First-principles data

MS-B86bl run on monoclinic In₄N₂PAs in Cm, no. 8 finished: calculated band gap = 0.0 eV
r2SCAN+rVV10 run on BaSrHf2O6 in Fm-3m finished: volume = 14 Å³/atom
PBEsol run on Ba3V2O8 in C2/m (remark: doubtful: two programs disagree under PBEsol) finished: mean electron effective mass = 1.95 m_e
PBEsol run on zircon-type ytterbium arsenate (remark: 4f levels left out) finished: calculated smallest direct gap = 3.682 eV